First-principles data

Within r²SCAN, the orthorhombic CoWP(001) surface (Pnma, orthorhombic) (t_film = 10.0 Å) is found to have a density of states N(E) averaged over approximately EF ± 0.2 eV of 0.564 states/eV per atom.
TiSiGe (F222) was studied in PW91, where its density of states N(E) averaged over approximately EF ± 0.2 eV equals 0.365 states/eV per atom.
A (0001)-oriented film of La (roughly 9 angstroms thick) was studied in GGA-PBEsol (remark: doubtful: the average over energy may be far from the value at the Fermi level itself, and can even change the other way), where its density of states N(E) averaged over approximately EF ± 0.2 eV equals 2.470 states/eV per atom.
Within PBE+D3, trigonal Pb3C2Ge (P3m1, trigonal) is found to have a density of states N(E) averaged over approximately EF ± 0.2 eV of 0.238 states/eV per atom.